DFT results

Q: What does PET-OMAD-S (machine-learned potential) give for a neutral Zr vacancy (next to 2 O) in Zr6CO [R32] (32-atom cell, from the pure elements)?
A: The formation energy is 2.49 eV.

Q: What does HSE06 give for the (110) Au1 Ca1 Sc1 Te3 surface [P2₁/m] (10.9 Å thick film) (remark: doubtful: it includes the strain energy of another functional's geometry)?
A: The surface energy is 0.41 J/m².